{"compound": "TiNb₃N₄", "space_group": "#221", "method": "r2SCAN", "V/N [A^3/atom]": 10.5}
{"compound": "YSc(PO₄)₂", "space_group": "#119", "method": "r2SCAN", "calculated density [g/cm3]": 3.98, "energy relative to competing phases [meV/atom]": 21, "E_coh [eV/atom]": 6.35}